Computed values

[r2SCAN meta-GGA] ScW3N6 [P63/mcm]: V/N = 10.2 Å3/atom
[r2SCAN meta-GGA] Cs2BaAu4 [Immm]: V/N = 34.6 Å3/atom
[r2SCAN meta-GGA] Zr9C4O2 [P-3c1]: V/N = 15.1 Å3/atom
[r²SCAN+rVV10] TlBa22BiTh8S56 [Cm]: V/N = 28.1 Å3/atom